Calculated properties

According to HSE06+D3, CaGa$_{4}$O$_{2}$H$_{2}$S$_{4}$ (P$\bar{3}$m1) has a volume of 17 Å³/atom.